First-principles data

Task: estimate the r2SCAN result for RbHgF3 (space group P63/mmc) (remark: without LO-TO splitting).
Answer: maximum zone-center phonon frequency (no LO-TO splitting) 524 cm^-1

Task: estimate the r2SCAN result for ThNiAl (space group P-62m).
Answer: ρ(300 K) for 8 nm × 8 nm wire from r2SCAN 41.6 micro-ohm cm

Q: What does r2SCAN+rVV10 give for LuCuCd2Se4 (space group Pnma)?
A: The density is 6.41 g/cc, the formation energy with respect to competing phases is 100 meV per atom and the cohesive energy per atom is 3.71 eV per atom.

Q: What does PBEsol give for YMg2Cd (space group F-43m)?
A: The ΔHf is -0.23 eV per atom.

Q: What does r2SCAN give for RbSbClF5 (space group Cmcm)?
A: The highest Γ-point phonon frequency without LO–TO splitting is 654 cm^-1, the wavenumber of the most intense Raman band in the 120–400 cm⁻¹ region is 366 cm^-1, the Raman efficiency of the most intense line between 120 and 400 cm⁻¹ is 39.8 10⁻⁹ per cm and steradian, the Raman efficiency summed over all non-longitudinal modes between 120 and 400 cm⁻¹ is 81.8 10⁻⁹ per cm and steradian and the fraction of the full spectrum's integrated Raman intensity due to the strongest line from 120 to 400 cm⁻¹ is 26 %.

Task: estimate the r2SCAN result for AcBiO2Se (space group I4mm) (remark: without LO-TO splitting).
Answer: maximum zone-center phonon frequency (no LO-TO splitting) 416 cm^-1

Task: estimate the at 0 K, r2SCAN+rVV10 result for BaI2 (space group P-62m).
Answer: max. clamped EO coefficient rij 0.83 pm/V, highest clamped EO figure of merit n³r 7.1 pm/V and clamped n³r/ε in the optimal direction (ε parallel to the applied field) 0.70 pm/V

Task: estimate the r2SCAN+rVV10 result for Be(N3)Br (space group C2/c).
Answer: average volume per atom 16.8 A^3/atom

Task: estimate the r2SCAN result for YPdSn (space group Pnma).
Answer: density 7.88 g/cc, formation energy with respect to competing phases -53 meV per atom, cohesive energy per atom 4.82 eV per atom and Fermi-level density of states 0.43 per eV per atom

Q: What does r2SCAN give for Ti2Ir2ZnSn2 (space group I-42d)?
A: The ΔHf is -0.63 eV per atom.

Q: What does r2SCAN give for SrBiI (space group I4/mmm)?
A: The minimum ħω_p over polarizations is 0.33 eV, the total solar absorptance of a smooth, flat surface is 42 %, the Q_LSP (−ε′/ε″) at 633 nm is 0.61, the optical reflectivity at a wavelength of 633 nm is 69 %, the daylight transmittance at a film thickness of 10 nm is 87 % and the polarization contrast in reflectance at 633 nm is 65 points.

Task: estimate the PBEsol, at 300 K with vibrations result for Mo4PdP5 (space group P63/mmc).
Answer: finite-temperature volume V at room temperature (DFT-PBEsol, vibrations included) 14.44 A^3/atom

Task: estimate the r2SCAN result for Ge3(BO3)N3 (space group P63/m).
Answer: magnetic moment 0.00 μB per atom

Task: estimate the r2SCAN result for LiAsF6 (lithium hexafluoroarsenate) (space group R-3).
Answer: density 3.53 g/cc, formation energy with respect to competing phases -133 meV per atom and cohesive energy per atom 3.80 eV per atom

Q: What does r2SCAN give for Au3HgBi2 (space group R-3m)?
A: The magnetic moment is 0.00 μB per atom.

Q: What does r2SCAN give for MgGaGe (space group P4/nmm)?
A: The total solar absorptance of a smooth, flat surface is 31 %, the Q_LSP (−ε′/ε″) at 555 nm is 0.25, the optical reflectivity at a wavelength of 555 nm is 66 %, the daylight transmittance at a film thickness of 10 nm is 14 %, the polarization contrast in reflectance at 555 nm is 8 points and the intermediate principal plasma energy normalized to the largest is 1.

Task: estimate the r2SCAN result for PbMgF4 (space group Cmc21).
Answer: ΔHf -3.19 eV per atom

Task: estimate the r2SCAN result for Li2La3O6 (space group Fmmm).
Answer: density 6.15 g/cc, formation energy with respect to competing phases 79 meV per atom, cohesive energy per atom 5.90 eV per atom and Fermi-level density of states 0.09 per eV per atom

Task: estimate the r2SCAN+rVV10 result for InSb2Te (space group R-3m).
Answer: density 6.96 g/cc, formation energy with respect to competing phases 243 meV per atom, cohesive energy per atom 2.66 eV per atom and Fermi-level density of states 0.55 per eV per atom

Q: What does r2SCAN with spin-orbit coupling give for CsK3HgS2 (space group P3m1)?
A: The Rashba parameter at the conduction band minimum (r2SCAN) is 0.14 eV Å, the fraction of the CBM spin texture along a single axis (r2SCAN) is 68 %, the overall weight of one spin axis in the CB-edge spin texture with the r2SCAN meta-GGA is 67 % and the r2SCAN VBM valley splitting is 0.000 meV.

Task: estimate the r2SCAN result for Cd2Nb2O7 (cadmium pyroniobate) (space group Ima2) (remark: without LO-TO splitting).
Answer: maximum zone-center phonon frequency (no LO-TO splitting) 894 cm^-1

Task: estimate the r2SCAN result for Zn2Pt3O8 (space group P63mc).
Answer: ΔHf -0.93 eV per atom

Task: estimate the r2SCAN+rVV10 result for Zr(OH)2F2·5H2O (space group P2/c).
Answer: average volume per atom 8.2 A^3/atom

Q: What does the Wannier-Mott model (on r2SCAN's masses and permittivity) give for Zn4AsTe2Br (space group I-4)?
A: The Wannier-Mott exciton radius is 40.3 Å and the Wannier-Mott exciton binding energy is 0.025 eV.